Simulation summary

Within r2SCAN+D3(BJ), monoclinic magnesium metasilicate (space group C2/m) is found to have an electron effective mass of 0.43 m₀. tetragonal HfN$_8$Sn$_5$ (space group I-4) was studied in DFT (PBEsol), where its electron effective mass equals 0.10 m₀. Within DFT (PBE), monoclinic O$_6$PbSr$_2$Zr (space group C2/m) (constrained to the Sr$_2$ZrSnO$_6$ lattice) is found to have an electron effective mass of 0.39 m₀. Within DFT (PBEsol), orthorhombic Al$_2$GaN$_3$ (space group Cmc2$_1$) is found to have an electron effective mass of 0.28 m₀.